Calculated properties

Q: What does GGA-PBEsol give for the (11-20) surface plane of hexagonal EuPdP in No. 194 (6.2 Å film)?
A: The surface energy is 1.43 J/m².

Task: estimate the PET-OMat-S (machine-learned potential) result for the (100) surface plane of tetragonal ordered CuIn<sub>0.5</sub>Al<sub>0.5</sub>Te<sub>2</sub> in No. 82 (15.2 Å film).
Answer: surface energy 0.48 J/m²

Q: What does rev-vdW-DF2 give for the (110) surface of B2 ScPt in Pm-3m (11.5 Å film) (remark: doubtful: it includes the strain energy of another functional's geometry)?
A: The surface energy is 1.41 J/m².

Task: estimate the MACE-MPA-0 (machine-learned potential) result for the (110) surface plane of tetragonal Hf<sub>2</sub>ZrC<sub>3</sub> in No. 139 (4.6 Å film).
Answer: surface energy 2.01 J/m²

Task: estimate the GGA-PBEsol result for the (100) surface plane of orthorhombic CaRu<sub>2</sub>CP in No. 63 (5.7 Å film).
Answer: surface energy 1.89 J/m²

Task: estimate the LAK result for the (001) surface plane of orthorhombic HfSn<sub>2</sub>GeO<sub>8</sub> in No. 71 (10.0 Å film) (remark: doubtful: it includes the strain energy of another functional's geometry).
Answer: surface energy 1.37 J/m²

Task: estimate the PBEsol+U result for the (010) surface plane of monoclinic SrCuInS<sub>3</sub> in No. 11 (7.8 Å film) (remark: doubtful: it includes the strain energy of another functional's geometry).
Answer: surface energy 0.55 J/m²

Task: estimate the GGA-PBEsol result for the (100) surface plane of orthorhombic RuIn<sub>3</sub> in No. 62 (3.6 Å film).
Answer: surface energy 0.93 J/m²

Task: estimate the PET-OMat-S (machine-learned potential) result for the (110) surface of PtGaAl4 in I41/amd (4.2 Å film).
Answer: surface energy 1.06 J/m²

Q: What does r²SCAN+SOC give for the (110) surface plane of tetragonal NbW<sub>2</sub>Ge<sub>2</sub>Si<sub>4</sub> in No. 107 (6.9 Å film) (remark: doubtful: it includes the strain energy of another functional's geometry)?
A: The surface energy is 2.11 J/m².

Q: What does HSE give for the (010) surface plane of monoclinic Ta<sub>2</sub>Nb<sub>7</sub> in No. 12 (4.6 Å film) (remark: doubtful: it includes the strain energy of another functional's geometry)?
A: The surface energy is 2.37 J/m².

Q: What does HSE give for the (010) surface of BaCuBiTe3 in P21/m (8.8 Å film)?
A: The surface energy is 0.31 J/m².

Task: estimate the WC result for the (11-20) surface of Ca2AuO2Br in R-3m (3.8 Å film) (remark: doubtful: it includes the strain energy of another functional's geometry).
Answer: surface energy 0.75 J/m²

Task: estimate the HSE result for the (100) surface plane of tetragonal YAgSe<sub>2</sub> in No. 113 (6.6 Å film).
Answer: surface energy 0.42 J/m²

Task: estimate the r²SCAN result for the (11-20) surface plane of trigonal Na<sub>2</sub>SrO<sub>2</sub> in No. 164 (9.4 Å film).
Answer: surface energy 0.96 J/m²

Q: What does HISS give for the (100) surface of Zr2N2O in I4/mmm (6.0 Å film) (remark: doubtful: it includes the strain energy of another functional's geometry)?
A: The surface energy is 1.23 J/m².

Task: estimate the PET-OMAD-S (machine-learned potential) result for the (110) surface plane of orthorhombic TiV<sub>3</sub> in No. 63 (9.9 Å film).
Answer: surface energy 2.23 J/m²

Q: What does HSE give for the (11-20) surface plane of trigonal Ni<sub>7</sub>Cu<sub>2</sub> in No. 162 (4.3 Å film) (remark: doubtful: it includes the strain energy of another functional's geometry)?
A: The surface energy is 1.53 J/m².

Q: What does r²SCAN give for the (001) surface plane of orthorhombic Y<sub>2</sub>GaTe in No. 63 (10.3 Å film)?
A: The surface energy is 1.08 J/m².

Q: What does HSE give for the (010) surface of Pd3Ag2Sn in Cmmm (6.1 Å film) (remark: doubtful: it includes the strain energy of another functional's geometry)?
A: The surface energy is 1.05 J/m².

Task: estimate the LDA result for the (110) surface plane of tetragonal Ga<sub>2</sub>GeTe in No. 122 (16.8 Å film) (remark: doubtful: it includes the strain energy of another functional's geometry).
Answer: surface energy 0.68 J/m²

Task: estimate the GGA-PBEsol result for the (110) surface plane of tetragonal Pt<sub>5</sub>PdZn<sub>4</sub> in No. 123 (7.9 Å film).
Answer: surface energy 1.90 J/m²

Q: What does MACE-MPA-0 (machine-learned potential) give for the (100) surface of TiW4 in I4/m (10.6 Å film)?
A: The surface energy is 3.29 J/m².

Task: estimate the GGA-PBEsol result for the (100) surface plane of tetragonal Rh<sub>3</sub>Sn in No. 139 (5.9 Å film).
Answer: surface energy 1.97 J/m²